First-principles data

According to DFT-r2SCAN, Ti substituting for Si at the 90° Shockley partial in silicon in No. 227 (Burgers vector 1/6⟨112⟩, line along ⟨110⟩, glide plane (111), core structure: glide set, with the single-period reconstruction, one defect per 15.4 Å of line) has a nearest-neighbor distance of Ti at the dislocation core, charge state 0 of 2.48 Å, a Loewdin partial charge of the titanium atom at the dislocation core, for overall defect charge 0 of 0.77 e, a distance of the lowest-energy site from the dislocation core centre, charge state 0 of 0.9 Å and an excess Voronoi volume of its most stable site in the clean dislocation core, for charge state 0 of -1.2 %.